First-principles data

[r2SCAN on HSE06 geometries] diamond cubic Si (Fd-3m), interstitial Cd, charge +1, spin 1/2, about Td symmetry, nucleus: Si with 4 Si at 2.34 to 2.35 Å, 4.88 Å from the atom with the most spin, mean of 4 alike (remark: this charge is never the stable one; probably depends on the cell's size): net unpaired spin inside the atomic Voronoi polyhedron = 0.042 electrons